Computed values

We ran r²SCAN on YBCO-124 (Ba2YCu4O8) and found that its Ba-projected mean phonon frequency is 106 cm⁻¹, its Y-projected mean phonon frequency is 167 cm⁻¹, its Cu-projected mean phonon frequency is 226 cm⁻¹ and its O-projected mean phonon frequency is 367 cm⁻¹.

We ran r²SCAN on catamarcaite (Cu6GeWS8) (300 K) and found that its percentage ratio of third-order to harmonic forces under classical thermal sampling is 20, its percentage contribution of four-phonon processes to the scattering of heat-carrying phonons is 11 and its percentage contribution of tunneling to thermal conductivity is 2.

We ran r²SCAN on Ba3CaRhO6 in R-3c, #167 and found that its F_vib including zero-point energy at 50 K is 49 meV/atom, its F_vib including zero-point energy at 100 K is 46 meV/atom, its F_vib including zero-point energy at 200 K is 34 meV/atom, its F_vib including zero-point energy at 298 K is 12 meV/atom, its F_vib including zero-point energy at 600 K is -95 meV/atom and its F_vib including zero-point energy at 1000 K is -293 meV/atom.

We ran r²SCAN on ordered Mg0.5Zn0.5Te in I-42d, #122 and found that its fixed-lattice dE_VBM/dT at 300 K is 0.27 meV/K, its zero-point renormalization of the valence band maximum at fixed lattice parameters is 37 meV and its phonon-induced shift of the valence band top at T = 300 K in a fixed cell is 98 meV.